Calculated properties

formula	system	method	remark	result
a-InGaZnO4 at a low density of 5.53 g/cm³	O atom (of a hydroxyl; neighbours Ga at 1.90 Å (which has 5 O), Zn at 2.10 Å (4 O), Zn at 2.13 Å (4 O); H at 0.993 Å; 0.99 Å from the defect) at interstitial H (charge +1; as a hydroxyl; nearest metals Ga at 2.3 Å, Zn at 2.4 Å, Zn at 2.5 Å, Zn at 2.5 Å and Ga at 2.9 Å), broadened by 1 eV, energy scale aligned to the experimental peak of ZnO	r2SCAN with a full core hole	not checked against measurements; a learned potential made the glass	peak photoabsorption cross section in the single-peaked O K-edge spectrum 1.67 Mb
amorphous gallium zinc oxide with an atomic Ga:Zn ratio of 5:1	O atom (neighbours Ga at 1.80 Å (which has 4 O), Ga at 1.83 Å (4 O), Zn at 2.03 Å (5 O)), melt-quench model no. 7, without defects, 1 eV smearing, energy calibration from the experimental ZnO peak position	LAK with a full core hole on r2SCAN geometries	not checked against measurements; a learned potential made the glass	O K-edge absorption cross section at the 1st of 2 peaks 0.87 Mb; oxygen K-edge photoabsorption cross section at peak 2 of 2 0.98 Mb
amorphous gallium zinc oxide with an atomic Ga:Zn ratio of 2:1	O atom (neighbours Zn at 1.81 Å (which has 4 O), Zn at 1.84 Å (4 O), Zn at 1.91 Å (5 O)), melt-quench model no. 2, without defects, 1 eV smearing, energy calibration from the experimental ZnO peak position	r2SCAN with half a core hole	not checked against measurements; a learned potential made the glass	O K-edge absorption cross section at the 1st of 4 peaks 0.83 Mb; oxygen K-edge photoabsorption cross section at peak 2 of 4 0.82 Mb; σ_abs at the 3rd of 4 O K-edge peaks 0.77 Mb; maximum cross-section of the 4th of 4 peaks in the O K-edge absorption spectrum 0.69 Mb
amorphous InGaZnO_x (In/Ga/Zn molar ratio 3/2/1)	O atom (neighbours Ga at 1.87 Å (which has 4 O), In at 2.08 Å (5 O), Zn at 2.08 Å (5 O), In at 2.20 Å (6 O)), melt-quench model no. 8, without defects, 1 eV smearing, energy calibration from the experimental ZnO peak position	r2SCAN with a full core hole	not checked against measurements; a learned potential made the glass	O K-edge absorption cross section at the 1st of 2 peaks 1.14 Mb; oxygen K-edge photoabsorption cross section at peak 2 of 2 0.45 Mb
amorphous InGaZnO_x (In/Ga/Zn molar ratio 2/3/1)	mean spectrum of 64 random O atoms, defects: none, broadening: 1 eV, energy calibration: ZnO peak (expt.)	r2SCAN with half a core hole	not checked against measurements; a learned potential made the glass	peak photoabsorption cross section in the single-peaked O K-edge spectrum 0.97 Mb
amorphous indium zinc oxide with an atomic In:Zn ratio of 1:1	O atom (neighbours In at 2.03 Å (which has 4 O), In at 2.23 Å (5 O), In at 2.30 Å (6 O), In at 2.32 Å (6 O)), melt-quench model no. 6, without defects, 1 eV smearing, energy calibration from the experimental ZnO peak position	r2SCAN with half a core hole	not checked against measurements; a learned potential made the glass	O K-edge absorption cross section at the 1st of 5 peaks 0.74 Mb; oxygen K-edge photoabsorption cross section at peak 2 of 5 0.77 Mb; σ_abs at the 3rd of 5 O K-edge peaks 0.88 Mb; maximum cross-section of the 4th of 5 peaks in the O K-edge absorption spectrum 0.71 Mb; maximum cross-section of the 5th of 5 peaks in the O K-edge absorption spectrum 0.44 Mb
amorphous gallium zinc oxide with an atomic Ga:Zn ratio of 1:2	O atom (neighbours Ga at 1.86 Å (which has 4 O), Zn at 1.95 Å (4 O), Ga at 2.12 Å (5 O), Zn at 2.15 Å (4 O)), melt-quench model no. 1, without defects, 1 eV smearing, energy calibration from the experimental ZnO peak position	LAK with a full core hole on r2SCAN geometries	not checked against measurements; a learned potential made the glass	O K-edge absorption cross section at the 1st of 2 peaks 1.23 Mb; oxygen K-edge photoabsorption cross section at peak 2 of 2 0.53 Mb
amorphous In-Zn oxide (In:Zn = 1:5)	O atom (neighbours Zn at 1.97 Å (which has 4 O), Zn at 1.99 Å (4 O), Zn at 2.01 Å (4 O), Zn at 2.03 Å (4 O)), defect-free, quenched sample 3, 1 eV broadening, energy scale calibrated to ZnO's measured peak	LAK with a full core hole on r2SCAN geometries	not checked against measurements; a learned potential made the glass	O K-edge absorption cross section at the 1st of 2 peaks 0.88 Mb; oxygen K-edge photoabsorption cross section at peak 2 of 2 1.45 Mb
amorphous InGaZnO_x (In/Ga/Zn molar ratio 3/1/2)	O atom (of a hydroxyl; neighbours Zn at 1.88 Å (which has 4 O), Zn at 1.97 Å (5 O); H at 0.972 Å; 0.97 Å from the defect) at interstitial H (charge +1; as a hydroxyl; nearest metals Zn at 2.3 Å, Zn at 2.5 Å, Zn at 2.8 Å, Ga at 3.1 Å and Zn at 3.1 Å), broadened by 1 eV, energy scale aligned to the experimental peak of ZnO	LAK with a full core hole on r2SCAN geometries	not checked against measurements; a learned potential made the glass	peak photoabsorption cross section in the single-peaked O K-edge spectrum 1.56 Mb
amorphous indium gallium oxide with an atomic In:Ga ratio of 1:5	O atom (neighbours Ga at 1.78 Å (which has 4 O), Ga at 1.79 Å (4 O); 3.26 Å from the defect) at an O vacancy (charge 0; the missing O was bonded to 1 In and 2 Ga; nearest metals Ga at 1.4 Å, In at 2.0 Å, Ga at 2.7 Å, Ga at 2.9 Å and Ga at 3.3 Å), broadened by 1 eV, energy scale aligned to the experimental peak of ZnO	r2SCAN with half a core hole	not checked against measurements; a learned potential made the glass	O K-edge absorption cross section at the 1st of 2 peaks 1.02 Mb; oxygen K-edge photoabsorption cross section at peak 2 of 2 0.50 Mb
amorphous InGaZnO_x (In/Ga/Zn molar ratio 2/1/1)	O atom (of a hydroxyl; neighbours In at 2.20 Å (which has 5 O), Zn at 2.27 Å (4 O), In at 2.49 Å (6 O); H at 0.977 Å; 0.98 Å from the defect) at interstitial H (charge +1; as a hydroxyl; nearest metals Zn at 2.6 Å, In at 2.6 Å, In at 2.6 Å, Zn at 3.0 Å and Ga at 3.0 Å), broadened by 1 eV, energy scale aligned to the experimental peak of ZnO	LAK with a full core hole on r2SCAN geometries	not checked against measurements; a learned potential made the glass	O K-edge absorption cross section at the 1st of 2 peaks 1.31 Mb; oxygen K-edge photoabsorption cross section at peak 2 of 2 1.01 Mb
amorphous In-Ga-Zn oxide (In:Ga:Zn = 1:1:4)	O atom (neighbours Ga at 1.84 Å (which has 4 O), Ga at 1.88 Å (5 O), Zn at 2.02 Å (5 O), Zn at 2.25 Å (5 O)), defect-free, quenched sample 6, 1 eV broadening, energy scale calibrated to ZnO's measured peak	r2SCAN with a full core hole	not checked against measurements; a learned potential made the glass	O K-edge absorption cross section at the 1st of 2 peaks 0.95 Mb; oxygen K-edge photoabsorption cross section at peak 2 of 2 0.80 Mb
amorphous indium gallium oxide with an atomic In:Ga ratio of 2:1	O atom (neighbours Ga at 1.90 Å (which has 5 O), Ga at 1.99 Å (4 O), In at 2.13 Å (6 O), In at 2.43 Å (6 O); 2.79 Å from the defect) at an O vacancy (charge +2; the missing O was bonded to 1 In and 2 Ga; nearest metals Ga at 2.3 Å, Ga at 2.4 Å, In at 2.4 Å, Ga at 3.1 Å and Ga at 3.1 Å), broadened by 1 eV, energy scale aligned to the experimental peak of ZnO	r2SCAN with half a core hole	not checked against measurements; a learned potential made the glass; the structure isn't a minimum in HSE06; includes a lasting rearrangement of the glass	O K-edge absorption cross section at the 1st of 4 peaks 0.86 Mb; oxygen K-edge photoabsorption cross section at peak 2 of 4 0.93 Mb; σ_abs at the 3rd of 4 O K-edge peaks 1.05 Mb; maximum cross-section of the 4th of 4 peaks in the O K-edge absorption spectrum 0.50 Mb
amorphous InGaZnO_x (In/Ga/Zn molar ratio 1/3/2)	O atom (neighbours Zn at 1.92 Å (which has 4 O), Zn at 1.93 Å (4 O), In at 2.05 Å (6 O)), melt-quench model no. 6, without defects, 1 eV smearing, energy calibration from the experimental ZnO peak position	r2SCAN with half a core hole	not checked against measurements; a learned potential made the glass	O K-edge absorption cross section at the 1st of 4 peaks 0.95 Mb; oxygen K-edge photoabsorption cross section at peak 2 of 4 1.06 Mb; σ_abs at the 3rd of 4 O K-edge peaks 0.85 Mb; maximum cross-section of the 4th of 4 peaks in the O K-edge absorption spectrum 0.84 Mb
amorphous indium zinc oxide with an atomic In:Zn ratio of 5:1	O atom (neighbours Zn at 2.02 Å (which has 4 O), In at 2.09 Å (6 O), In at 2.21 Å (6 O), In at 2.29 Å (6 O)), melt-quench model no. 6, without defects, 1 eV smearing, energy calibration from the experimental ZnO peak position	r2SCAN with a full core hole	not checked against measurements; a learned potential made the glass	O K-edge absorption cross section at the 1st of 2 peaks 1.09 Mb; oxygen K-edge photoabsorption cross section at peak 2 of 2 0.96 Mb
amorphous Ga-Zn oxide (Ga:Zn = 1:1)	O atom (neighbours Ga at 1.83 Å (which has 4 O), Zn at 1.94 Å (4 O), Zn at 1.99 Å (4 O)), defect-free, quenched sample 7, 1 eV broadening, energy scale calibrated to ZnO's measured peak	LAK with a full core hole on r2SCAN geometries	not checked against measurements; a learned potential made the glass	O K-edge absorption cross section at the 1st of 2 peaks 1.15 Mb; oxygen K-edge photoabsorption cross section at peak 2 of 2 0.47 Mb
amorphous InGaZnO_x (In/Ga/Zn molar ratio 1/2/1)	O atom (neighbours Ga at 1.82 Å (which has 4 O), Zn at 1.97 Å (4 O), In at 2.05 Å (5 O)), melt-quench model no. 6, without defects, 1 eV smearing, energy calibration from the experimental ZnO peak position	LAK with a full core hole on r2SCAN geometries	not checked against measurements; a learned potential made the glass	O K-edge absorption cross section at the 1st of 2 peaks 1.10 Mb; oxygen K-edge photoabsorption cross section at peak 2 of 2 0.65 Mb
amorphous In-Ga-Zn oxide (In:Ga:Zn = 4:2:3)	mean spectrum of 8 random O atoms, defect-free, quenched sample 6, 1 eV broadening, energy scale calibrated to ZnO's measured peak	r2SCAN with a full core hole	not checked against measurements; a learned potential made the glass	O K-edge absorption cross section at the 1st of 2 peaks 0.94 Mb; oxygen K-edge photoabsorption cross section at peak 2 of 2 0.70 Mb
amorphous indium gallium oxide with an atomic In:Ga ratio of 1:2	O atom (neighbours Ga at 1.83 Å (which has 4 O), Ga at 1.89 Å (4 O), In at 2.16 Å (4 O)), melt-quench model no. 4, without defects, 1 eV smearing, energy calibration from the experimental ZnO peak position	r2SCAN with a full core hole	not checked against measurements; a learned potential made the glass	O K-edge absorption cross section at the 1st of 3 peaks 1.23 Mb; oxygen K-edge photoabsorption cross section at peak 2 of 3 1.17 Mb; σ_abs at the 3rd of 3 O K-edge peaks 0.41 Mb
amorphous InGaZnO_x (In/Ga/Zn molar ratio 2/1/2)	O atom (neighbours Zn at 2.01 Å (which has 4 O), In at 2.10 Å (4 O), In at 2.23 Å (5 O), In at 2.28 Å (6 O)), melt-quench model no. 6, without defects, 1 eV smearing, energy calibration from the experimental ZnO peak position	LAK with a full core hole on r2SCAN geometries	not checked against measurements; a learned potential made the glass	O K-edge absorption cross section at the 1st of 3 peaks 1.07 Mb; oxygen K-edge photoabsorption cross section at peak 2 of 3 0.71 Mb; σ_abs at the 3rd of 3 O K-edge peaks 0.51 Mb
amorphous In-Ga oxide (In:Ga = 1:1)	O atom (of a hydroxyl; neighbours Ga at 1.90 Å (which has 5 O), In at 2.08 Å (5 O); H at 0.966 Å; 0.97 Å from the defect) at interstitial H (charge +1; as a hydroxyl; nearest metals In at 2.5 Å, Ga at 2.5 Å, Ga at 2.7 Å, Ga at 3.1 Å and Ga at 3.1 Å), 1 eV broadening, energy scale calibrated to ZnO's measured peak	r2SCAN with half a core hole	not checked against measurements; a learned potential made the glass; includes a lasting rearrangement of the glass	O K-edge absorption cross section at the 1st of 3 peaks 1.18 Mb; oxygen K-edge photoabsorption cross section at peak 2 of 3 1.16 Mb; σ_abs at the 3rd of 3 O K-edge peaks 0.61 Mb
amorphous InGaZnO_x (In/Ga/Zn molar ratio 5/1/6)	mean spectrum of 8 random O atoms, melt-quench model no. 6, without defects, 1 eV smearing, energy calibration from the experimental ZnO peak position	r2SCAN with half a core hole	not checked against measurements; a learned potential made the glass	O K-edge absorption cross section at the 1st of 2 peaks 0.93 Mb; oxygen K-edge photoabsorption cross section at peak 2 of 2 0.95 Mb
amorphous indium gallium oxide with an atomic In:Ga ratio of 3:1	O atom (neighbours Ga at 1.84 Å (which has 4 O), In at 2.16 Å (6 O), In at 2.18 Å (6 O), In at 2.52 Å (6 O)), melt-quench model no. 5, without defects, 1 eV smearing, energy calibration from the experimental ZnO peak position	r2SCAN with a full core hole	not checked against measurements; a learned potential made the glass	O K-edge absorption cross section at the 1st of 3 peaks 1.23 Mb; oxygen K-edge photoabsorption cross section at peak 2 of 3 0.84 Mb; σ_abs at the 3rd of 3 O K-edge peaks 0.47 Mb
amorphous InGaZnO_x (In/Ga/Zn molar ratio 3/1/1)	O atom (neighbours Zn at 1.99 Å (which has 4 O), In at 2.15 Å (5 O), In at 2.15 Å (5 O), In at 2.17 Å (6 O); 2.56 Å from the defect) at an O vacancy (charge 0; the missing O was bonded to 4 In; nearest metals In at 1.8 Å, In at 2.1 Å, In at 2.4 Å, In at 2.6 Å and In at 3.8 Å), broadened by 1 eV, energy scale aligned to the experimental peak of ZnO	LAK with a full core hole on r2SCAN geometries	not checked against measurements; a learned potential made the glass	O K-edge absorption cross section at the 1st of 2 peaks 0.68 Mb; oxygen K-edge photoabsorption cross section at peak 2 of 2 0.97 Mb